Calculated properties

ZrSiC2 (space group #160) | SevenNet-l3i5 (machine-learned potential) | lowest zone-center optical phonon frequency (negative if imaginary): 148.3 1/cm
TiTaGe2Si2 (space group #5) | DFT (PBEsol) | lowest zone-center optical phonon frequency (negative if imaginary): 113.0 1/cm
SbNbS4 (space group P2/m) | PBE+D3(BJ) | lowest zone-center optical phonon frequency (negative if imaginary): -25.19 1/cm
InGaSeTe (space group #160) | PBE+D3(BJ) | lowest zone-center optical phonon frequency (negative if imaginary): 42.79 1/cm
hafnium zirconium tin selenide HfZrSnSe6 (space group #149) | PET-OMat-S+D3(BJ) (machine-learned potential) | lowest zone-center optical phonon frequency (negative if imaginary): 40.92 1/cm
Al3PAs2 (space group #156) | PET-OMat-S (machine-learned potential) | lowest zone-center optical phonon frequency (negative if imaginary): 65.45 1/cm
Cd2ZnCl6 (space group C2/m) | PET-OMAD-S+D3(BJ) (machine-learned potential) | lowest zone-center optical phonon frequency (negative if imaginary): 31.52 1/cm
yttrium scandium indium nitride YScInN3 (space group #44) | DFT (PBE) | lowest zone-center optical phonon frequency (negative if imaginary): 113.5 1/cm | relative permittivity εr (electronic contribution, averaged over directions): 9.567 | long-wavelength refractive index n∞ averaged over polarisation directions: 3.093
Ge5SiP6 (space group #8) | PET-OMat-S+D3(BJ) (machine-learned potential) | lowest zone-center optical phonon frequency (negative if imaginary): 75.22 1/cm
ordered MoSe1.5Te0.5 (space group #26) | PET-MAD-S 1.6+D3(BJ) (machine-learned potential) | lowest zone-center optical phonon frequency (negative if imaginary): 24.86 1/cm
ordered Ta0.25Nb0.75O2 (space group #65) | MACE-MPA-0 (machine-learned potential) | lowest zone-center optical phonon frequency (negative if imaginary): 42.04 1/cm
KLaTi2O6 (space group I-42m) | MACE-MPA-0 (machine-learned potential) | lowest zone-center optical phonon frequency (negative if imaginary): -108.4 1/cm
Sn2GeSi (space group R3m) | PBE+D3 | lowest zone-center optical phonon frequency (negative if imaginary): 47.38 1/cm
Hf3Se5Te (space group #146) | PBE+D3(BJ) | lowest zone-center optical phonon frequency (negative if imaginary): 56.79 1/cm
ordered Sn0.5Si0.5O2 (space group #20) | DFT (PBE) | lowest zone-center optical phonon frequency (negative if imaginary): 54.02 1/cm
calcium zirconium oxide CaZrO3 (space group #156) | DFT (LDA) | lowest zone-center optical phonon frequency (negative if imaginary): 172.9 1/cm | relative permittivity εr (electronic contribution, averaged over directions): 4.671 | long-wavelength refractive index n∞ averaged over polarisation directions: 2.161 | optical anisotropy Δn (ne − no): -0.067 [observed: CaZrO3 (orthorhombic perovskite, Pnma): refractive index 2.05 (at 589 nm, least principal value)]